Simulation summary

- ThIn in Cmcm: r²SCAN (remark: the magnetic order is undecided) maximum local magnetic moment 0.12 Bohr magnetons, μ$_{0M}$ 0.06 T, absolute DOS spin polarization at E$_{F}$ 32 %, min(E$_{non}$-FM) − E$_{FM}$ 3 meV per magnetic atom
- PbEu$_{2}$I$_{6}$ in R$\bar{3}$m: r2SCAN+rVV10 (remark: the magnetic order is undecided) maximum local magnetic moment 6.93 Bohr magnetons, μ$_{0M}$ 0.42 T, min(E$_{non}$-FM) − E$_{FM}$ 0.0 meV per magnetic atom
- Eu$_{2}$H$_{2}$S in P$\bar{3}$m1: r²SCAN maximum local magnetic moment 6.58 Bohr magnetons, μ$_{0M}$ 1.72 T, absolute DOS spin polarization at E$_{F}$ 100 %, min(E$_{non}$-FM) − E$_{FM}$ 26 meV per magnetic atom
- TiRhAl in Pnma: r²SCAN maximum local magnetic moment 0.34 Bohr magnetons, μ$_{0M}$ 0.11 T, absolute DOS spin polarization at E$_{F}$ 4 %, min(E$_{non}$-FM) − E$_{FM}$ 3 meV per magnetic atom
- LiCoMnO$_{4}$ in Imma: r²SCAN maximum local magnetic moment 2.54 Bohr magnetons, μ$_{0M}$ 0.00 T, min(E$_{non}$-FM) − E$_{FM}$ -2 meV per magnetic atom
- Sr2CoN2 in I4/mmm: r2SCAN+rVV10 maximum local magnetic moment 2.05 Bohr magnetons, μ$_{0M}$ 0.00 T, min(E$_{non}$-FM) − E$_{FM}$ -11 meV per magnetic atom
- UOF$_{2}$ in P6$_{3}$/mmc: r2SCAN+rVV10 maximum local magnetic moment 1.67 Bohr magnetons, μ$_{0M}$ 0.00 T, min(E$_{non}$-FM) − E$_{FM}$ -3 meV per magnetic atom
- Gd$_{3}$BSb in Pm$\bar{3}$m: r²SCAN maximum local magnetic moment 7.02 Bohr magnetons, μ$_{0M}$ 1.99 T, absolute DOS spin polarization at E$_{F}$ 40 %, min(E$_{non}$-FM) − E$_{FM}$ 17.7 meV per magnetic atom
- MnPt$_{3}$O$_{6}$ in Cmmm: r2SCAN+U+rVV10 maximum local magnetic moment 4.28 Bohr magnetons, μ$_{0M}$ 0.00 T, min(E$_{non}$-FM) − E$_{FM}$ -14 meV per magnetic atom
- EuH$_{2}$P$_{2}$O$_{5}$ in Amm2: r2SCAN+rVV10 (remark: the magnetic order is undecided) maximum local magnetic moment 6.77 Bohr magnetons, μ$_{0M}$ 0.61 T, min(E$_{non}$-FM) − E$_{FM}$ 0.0 meV per magnetic atom
- V2Fe7Al3 in I4/mmm: GGA-PBE maximum local magnetic moment 2.41 Bohr magnetons, μ$_{0M}$ 0.26 T, absolute DOS spin polarization at E$_{F}$ 72 %, min(E$_{non}$-FM) − E$_{FM}$ 2 meV per magnetic atom
- Ca$_{3}$Er$_{4}$Rh$_{2}$Po$_{2}$ in Imm2: r²SCAN (remark: 4f moments left out) maximum local magnetic moment 0.12 Bohr magnetons, μ$_{0M}$ 0.05 T, absolute DOS spin polarization at E$_{F}$ 17 %
- CeNi$_{5}$Ga$_{3}$ in Cmcm: r²SCAN maximum local magnetic moment 0.96 Bohr magnetons, absolute DOS spin polarization at E$_{F}$ 0.0 %
- Cd2CrOsO6 in R3: r²SCAN maximum local magnetic moment 2.38 Bohr magnetons, μ$_{0M}$ 0.00 T, min(E$_{non}$-FM) − E$_{FM}$ -34 meV per magnetic atom
- MnBr in C2/m: r2SCAN+U maximum local magnetic moment 4.52 Bohr magnetons, μ$_{0M}$ 0.00 T
- TiNiSi-type MnNiGe: r²SCAN maximum local magnetic moment 3.53 Bohr magnetons, μ$_{0M}$ 0.98 T, absolute DOS spin polarization at E$_{F}$ 3 %, min(E$_{non}$-FM) − E$_{FM}$ 6 meV per magnetic atom
- CsMgFeF$_{6}$ in Imma: r2SCAN+U maximum local magnetic moment 4.08 Bohr magnetons, μ$_{0M}$ 0.00 T, min(E$_{non}$-FM) − E$_{FM}$ -32.1 meV per magnetic atom
- BiCrO$_{4}$ in I4$_{1}$/amd: r²SCAN (remark: the magnetic order is undecided) maximum local magnetic moment 0.84 Bohr magnetons, μ$_{0M}$ 0.14 T, absolute DOS spin polarization at E$_{F}$ 100 %, min(E$_{non}$-FM) − E$_{FM}$ 22 meV per magnetic atom
- MgMn$_{2}$(BO$_{3}$)$_{2}$ in P2$_{1}$2$_{1}$2: r²SCAN maximum local magnetic moment 4.19 Bohr magnetons, μ$_{0M}$ 0.00 T, min(E$_{non}$-FM) − E$_{FM}$ -25 meV per magnetic atom
- Na$_{2}$AgMnCl$_{6}$ in P2$_{1}$/c: r2SCAN+U maximum local magnetic moment 4.18 Bohr magnetons, μ$_{0M}$ 0.21 T, absolute DOS spin polarization at E$_{F}$ 100 %, min(E$_{non}$-FM) − E$_{FM}$ 51 meV per magnetic atom
- BaMnO$_{4}$ in I4$_{1}$/amd: GGA-PBE maximum local magnetic moment 0.70 Bohr magnetons, μ$_{0M}$ 0.11 T, absolute DOS spin polarization at E$_{F}$ 100 %, min(E$_{non}$-FM) − E$_{FM}$ 8.1 meV per magnetic atom
- Cs$_{2}$Ba$_{2}$Cr$_{3}$F$_{12}$ in C2/m: GGA-PBE maximum local magnetic moment 3.00 Bohr magnetons, μ$_{0M}$ 0.41 T, min(E$_{non}$-FM) − E$_{FM}$ 8 meV per magnetic atom
- Eu$_{2}$Ir$_{2}$AsP in Pmc2$_{1}$: r²SCAN maximum local magnetic moment 6.68 Bohr magnetons, μ$_{0M}$ 1.24 T, absolute DOS spin polarization at E$_{F}$ 69 %, min(E$_{non}$-FM) − E$_{FM}$ 2 meV per magnetic atom
- W$_{3}$MnB$_{4}$ in Imm2: GGA-PBEsol maximum local magnetic moment 1.68 Bohr magnetons, μ$_{0M}$ 0.00 T, absolute DOS spin polarization at E$_{F}$ 0.0 %, min(E$_{non}$-FM) − E$_{FM}$ -20 meV per magnetic atom
- ScCrO$_{4}$ in I4$_{1}$/amd: r2SCAN+U maximum local magnetic moment 0.81 Bohr magnetons, μ$_{0M}$ 0.17 T, min(E$_{non}$-FM) − E$_{FM}$ 6.4 meV per magnetic atom
- NaMnCrO$_{4}$ in Pnma: r2SCAN+U maximum local magnetic moment 2.77 Bohr magnetons, μ$_{0M}$ 1.03 T, min(E$_{non}$-FM) − E$_{FM}$ 1 meV per magnetic atom
- FeTiO$_{3}$ in Cm: r2SCAN+U maximum local magnetic moment 3.45 Bohr magnetons, μ$_{0M}$ 0.44 T, min(E$_{non}$-FM) − E$_{FM}$ -14 meV per magnetic atom [experiment: FeTiO3 (ilmenite, R-3): ordered moment = 4 μB (for Fe)]
- CsNaRu$_{2}$O$_{6}$ in C2/m: r2SCAN+rVV10 maximum local magnetic moment 1.36 Bohr magnetons, μ$_{0M}$ 0.00 T
- Sr$_{3}$BiMnF$_{5}$ in P4/nmm: r²SCAN maximum local magnetic moment 4.12 Bohr magnetons, μ$_{0M}$ 0.00 T, min(E$_{non}$-FM) − E$_{FM}$ -334 meV per magnetic atom
- CrZr$_{2}$NbN$_{4}$ in P4/mmm: r²SCAN maximum local magnetic moment 2.93 Bohr magnetons, μ$_{0M}$ 0.42 T, absolute DOS spin polarization at E$_{F}$ 3 %, min(E$_{non}$-FM) − E$_{FM}$ 91 meV per magnetic atom
- FePdGe$_{2}$ in P2$_{1}$/m: r²SCAN maximum local magnetic moment 1.94 Bohr magnetons, μ$_{0M}$ 0.00 T, absolute DOS spin polarization at E$_{F}$ 0.0 %, min(E$_{non}$-FM) − E$_{FM}$ -81 meV per magnetic atom
- K$_{3}$NiF$_{6}$ in I4/m: r2SCAN+U (remark: the magnetic order is undecided) maximum local magnetic moment 0.90 Bohr magnetons, μ$_{0M}$ 0.07 T, min(E$_{non}$-FM) − E$_{FM}$ 0.0 meV per magnetic atom